First-principles data

We ran r2SCAN with spin-orbit coupling on trigonal Br3 I3 La1 Na1 Sn1 in P3 and found that its valence-band-edge spin splitting calculated with r²SCAN is 7 meV, its α<sub>R</sub> (VBM, r2SCAN) is 0.19 eV Å, its proportion of spin along one axis at the top of the valence band (r2SCAN meta-GGA) is 50 %, its conduction-band-edge spin splitting calculated with r²SCAN is 292 meV and its r2SCAN VBM valley splitting is 0.000 meV.

We ran r2SCAN with spin-orbit coupling on rhombohedral Ca2 Ge1 I6 in R-3 and found that its valence-band-edge spin splitting calculated with r²SCAN is 0.000 meV, its α<sub>R</sub> (VBM, r2SCAN) is 0.00 eV Å, its conduction-band-edge spin splitting calculated with r²SCAN is 0.000 meV, its Rashba coupling strength α<sub>R</sub> at the bottom of the conduction band in r2SCAN is 0.00 eV Å and its r2SCAN VBM valley splitting is 0.000 meV.